Simulation summary

rhombohedral HfNbBN (R3m) by GGA-PBEsol => minimum optical phonon frequency ω_min at the Γ point (imaginary modes negative) 143.8 cm^-1, ab-plane electron-phonon resistivity at 300 K 27.43 uOhm cm, c-axis resistivity due to electron-phonon scattering at 300 K 25.41 uOhm cm, electron-phonon mass enhancement parameter λ 0.682, conduction-electron mean free path at 300 K 4.191 nm